First-principles data

- intermetallic TaAu, (101) slab, slab thickness ca. 12 Å, Miller indices {111} in the underlying cubic lattice, Nb substitution at the outermost Ta positions: GAM WF 4.4 eV
- monoclinic hafnium nickel germanide (Hf₄NiGe₄) [C2/m], (110) surface, 10.4 Å thick layer: DFT-r2SCAN WF 4.5 eV
- Cu6Zn5Al [Cmmm], (010) surface, 18.9 Å film: DFT-r2SCAN WF 4.9 eV
- tetragonal intermetallic CoPtNi₂(110) surface [P4mm], 5.5 Å thick layer: DFT-HSE06 WF 4.6 eV
- intermetallic PtCu₂, (001) slab, thickness t ≈ 11 Å: DFT-PBEsol WF 5.4 eV
- monoclinic niobium tungsten palladium silicide (NbWPd₂Si₂) [P2₁/m], (010) surface, 7.4 Å thick layer: r2SCAN+SOC WF 4.5 eV
- tetragonal intermetallic MoIr₃Al₂(110) surface [P4/mmm], 12.2 Å thick layer: DFT-r2SCAN WF 4.8 eV
- intermetallic Co₃Pt₂Al, (110) slab, t_film ≈ 8 Å, surface ∥ parent {110}_tet: DFT-PBEsol WF 5.1 eV
- MnCuGa [P-62m], (10-10) surface, 20.1 Å film: mBEEF WF 4.5 eV
- Sb4Se3Te3, Pb substituting for Sb (site 2 of 4) in a sheet, 1 in 8: DFT-HSE06 (remark: doubtful) WF 5.5 eV
- Fe5Ir [P4/mmm], (101) surface, 10.7 Å film: optB88-vdW WF 3.9 eV
- tetragonal intermetallic Mn₂CoAl(110) surface [P4mm], 6.0 Å thick layer: DFT-r2SCAN WF 4.5 eV